Computed values

DFT-HSE06 predicts that Na2OsZnC6N6 (Fm-3m) has a theoretical E_gap of 3.44 eV.
GAM gives rhombohedral ZnHg₄Se₂Te₃ (#160) (-2% biaxial strain in the (11-20) plane) a theoretical E_gap of 0.00 eV.
DFT-PBEsol predicts that hexagonal Pd₂AsTe (#187) has a theoretical E_gap of 0.00 eV.
N12-SX gives Pd2In (Fd-3m) a theoretical E_gap of 0.00 eV.